DFT results

Within rev-vdW-DF2, orthorhombic Sr₂Pb₂O₃S (space group Fmm2) is found to have a formation enthalpy of -1.8 eV/atom.